compound; space group; system; method; remark; work function Φ [eV]
Mn2Fe(001) surface; #15; 9.8 Å film; vdW-DF-cx; -; 4.86
PdCo2Ge2; P4/mbm; (100) surface, 10.2 Å film; DFT (r2SCAN); doubtful; 4.81
Sc2InN; -; (10-10) film, about 14 Å thick (on the ordered crystal's own axes), with Tl for the outermost In; DFT (PBEsol); -; 3.29
CoGaGe; -; (110)-cut slab, about 10 Å thick (on the ordered crystal's own axes), with Fe for the outermost Co; DFT (r2SCAN); doubtful; 4.63
copper(I) telluride (Cu2Te); #63; freestanding sheet, 2 layers; rVV10; -; 4.66
Ag2CuAl2; R3m; (11-20) surface, 8.6 Å film; r2SCAN+rVV10; -; 4.19
ε-FeSi; P213; (001) surface, 8.8 Å film; DFT (r2SCAN); -; 4.41
CaLaRh4In2(11-20) surface; #187; 9.1 Å film; hybrid DFT (HSE06); -; 3.34
Ti4CSb2; -; (001)-cut slab, about 14 Å thick (on the ordered crystal's own axes); DFT (r2SCAN); -; 3.68
MgNi5(010) surface; #65; 10.7 Å film; WC; -; 4.54
NbSn2(001) surface; #139; 13.9 Å film; DFT (PBEsol); -; 3.97
NiCO5; #1; freestanding sheet, 2 layers; LDA+U; doubtful: the run may have ended in a false, metastable or unconverged electronic or spin state; 6.09
YbRu2Ge2(100) surface; #139; 6.3 Å film; DFT (PBEsol); -; 4.35
Zr2In(10-10) surface; #194; 8.7 Å film; optB88-vdW; -; 4.07
RhPd4Ni4(100) surface; #139; 7.9 Å film; hybrid DFT (HSE06); doubtful: the cells may be in different spin or electronic states, so their differences needn't come from the stated change; 4.43
MgLaIrGe2; I-4m2; (100) surface, 10.4 Å film; BEEF-vdW; -; 3.88
MgRh2(10-10) surface; #194; 8.8 Å film; hybrid DFT (HSE06); -; 4.16
VPd2; Immm; (100) surface, 12.1 Å film; HISS; -; 4.20
CaCuAl; Pnma; (100) surface, 10.5 Å film; hybrid DFT (HSE06); -; 3.88
Ni6Zn2Ge(10-10) surface; #189; 11.7 Å film; vdW-DF2; -; 5.11
Hf4Fe(100) surface; #87; 7.7 Å film; LDA+SOC; -; 3.72
RhPt2Al4(10-11) surface; #166; 10.8 Å film; DFT (PBEsol); -; 4.05
Cr2Rh2C; -; (10-11)-cut slab, about 9 Å thick (on the ordered crystal's own axes), with Mo for the outermost Cr; DFT (PBEsol); -; 4.53
Sc4Co2Cu(10-11) surface; #166; 11.2 Å film; r2SCAN+rVV10; -; 3.11
CaRuRhC2(100) surface; #119; 14.8 Å film; hybrid DFT (HSE06); -; 4.78
MgZr2(10-11) surface; #12; 8.2 Å film; DFT (LDA); -; 4.01
Hf2MnRh; Fm-3m; (110) surface, 9.0 Å film; EV93; -; 3.68
TiPtAu(110) surface; #107; 4.7 Å film; hybrid DFT (HSE06); -; 4.49
W7Ag(010) surface; #65; 8.9 Å film; DFT (r2SCAN); -; 4.71
Zr3Ti3Ge2Si(10-10) surface; #189; 6.1 Å film; DFT (r2SCAN); -; 3.56
TiZn3; P63/mmc; (0001) surface, 8.5 Å film; DFT (PBEsol); -; 4.06
HfZr2Ga2; P4/mbm; (101) surface, 11.5 Å film; DFT (r2SCAN); -; 3.70